Computed values

Mn₂TaS₆ (C2/m, monoclinic) was studied in r2SCAN+rVV10 (remark: doubtful: the k-mesh, or the interpolation on it, may be too coarse), where its net magnetic moment equals 0.65 μB per atom.